Computed values

* AlCrO3 (space group R-3, No. 148): PBEsol, Reuss's bound at 300 K PBEsol-calculated K_Reuss at 300 K 227 GPa